SiH3CH3* → SiH2CH3* + H* on Ni/Si-terminated NiSi(111) with 1.9 EtCp/nm² preadsorbed, 1.54 nm² cell | harmonic transition-state theory on RPBE//rev-vdW-DF2 (remark: no saddle was found on the path; the reactant is unbound in this method, so this means little) | log10 of the forward rate constant in s⁻¹ at 200 °C 13.0 | log10 of the forward rate constant in s⁻¹ at 300 °C 13.1 | log10 of the forward rate constant in s⁻¹ at 400 °C 13.1
elementary step *Al(CH3) + *H → *Al + *CH4 on the Al-terminated (10-11) surface of Ni2Al3 | harmonic transition-state theory on r2SCAN+rVV10//rev-vdW-DF2 (remark: the same calculation in rev-vdW-DF2 missed its lab check on barriers) | base-10 logarithm of the per-site forward rate constant in s⁻¹ at 200 °C and unit coverages -7.2 | base-10 logarithm of the per-site forward rate constant in s⁻¹ at 300 °C and unit coverages -3.7 | base-10 logarithm of the per-site forward rate constant in s⁻¹ at 400 °C and unit coverages -1.2 | log10(k_rev/s⁻¹) at 300 °C, per site at unit coverages -1.5
RuCl2(CO)3* → RuCl(CO)3* + Cl* on Ru(0001) already carrying 3.9 × 10¹⁴ C2H5/cm², 1.02 nm² cell | harmonic transition-state theory on optB88-vdW//rev-vdW-DF2 (remark: the same calculation in rev-vdW-DF2 missed its lab check on clean surfaces' barriers; the saddle has no imaginary mode on a rigid slab; the layer rearranges into a higher form than its reference, and a lower one may exist; may be too fast, as any rise to the separated fragments isn't counted) | log10 of the forward rate constant in s⁻¹ at 200 °C 8.9 | log10 of the forward rate constant in s⁻¹ at 300 °C 9.5 | log10 of the forward rate constant in s⁻¹ at 400 °C 9.9 | log10 of the reactive sticking probability at 300 °C, assuming no blocking by the layer 0.0
reaction Sc(Me-amd)3* → Sc(Me-amd)2* + Me-amd* on Al/Sc-terminated Al3Sc(111) precovered with 2.0 Me-amd per nm², 2.03 nm² cell, Me-amd: N,N'-dimethylacetamidinate | harmonic transition-state theory on rev-vdW-DF2 (remark: this method missed its lab check on clean surfaces' barriers; the layer rearranges into a higher form than its reference, and a lower one may exist; may be too fast, as any rise to the separated fragments isn't counted) | log10 of the forward rate constant in s⁻¹ at 200 °C -2.1 | log10 of the forward rate constant in s⁻¹ at 300 °C -0.3 | log10 of the forward rate constant in s⁻¹ at 400 °C 1.0
the reaction AlH(CH3)2* → AlH(CH3)* + CH3* on Al-terminated RuAl(100) precovered with 1.9 chd per nm², 1.61 nm² cell, chd: 1,3-cyclohexadiene | harmonic transition-state theory on optB88-vdW//rev-vdW-DF2 (remark: the same calculation in rev-vdW-DF2 missed its lab check on clean surfaces' barriers) | log10 of the forward rate constant in s⁻¹ at 200 °C 3.3 | log10 of the forward rate constant in s⁻¹ at 300 °C 5.1 | log10 of the forward rate constant in s⁻¹ at 400 °C 6.3 | log10(k_rev/s⁻¹) at 300 °C, per site at unit coverages 7.1 | log10 of the reactive sticking probability at 300 °C, assuming no blocking by the layer 0.0
cleavage of adsorbed N2H4 to adsorbed NH2NH plus adsorbed H on Mo(110) precovered to 1.1 PhMe per nm², 1.75 nm² cell | harmonic transition-state theory on optB88-vdW//rev-vdW-DF2 (remark: the same calculation in rev-vdW-DF2 missed its lab check on clean surfaces' barriers) | log10 of the forward rate constant in s⁻¹ at 200 °C 8.6 | log10 of the forward rate constant in s⁻¹ at 300 °C 9.4 | log10 of the forward rate constant in s⁻¹ at 400 °C 9.9 | log10(k_rev/s⁻¹) at 300 °C, per site at unit coverages -2.9
dissociation step *Hf(NH2)(HI)I3 → *Hf(NH2)I3 + *HI on the (100) facet of HfN terminated by both Hf and N | harmonic transition-state theory on r2SCAN+rVV10//rev-vdW-DF2 (remark: the same calculation in rev-vdW-DF2 missed its lab check on barriers; freeing the products takes more than this barrier; only an estimate, as no saddle converged; a reactant or product has no intact minimum) | log10 of the forward rate constant in s⁻¹ at 200 °C 10.4 | log10 of the forward rate constant in s⁻¹ at 300 °C 10.7 | log10 of the forward rate constant in s⁻¹ at 400 °C 11.0
reaction Ir(EtCp)(cod)* → Ir(cyclo[CCH2CH2CHCHCH2CH2CH])(EtCp)* + H* on Ir(211) precovered with 7.7 O per nm², 1.82 nm² cell, cod: 1,5-cyclooctadiene | harmonic transition-state theory on r2SCAN+rVV10//rev-vdW-DF2 (remark: the same calculation in rev-vdW-DF2 missed its lab check on clean surfaces' barriers; the barrier may be too high, as the path starts above the reactants' lowest state; may be too fast, as any rise to the separated fragments isn't counted) | log10 of the forward rate constant in s⁻¹ at 200 °C -4.8 | log10 of the forward rate constant in s⁻¹ at 300 °C -1.6 | log10 of the forward rate constant in s⁻¹ at 400 °C 0.7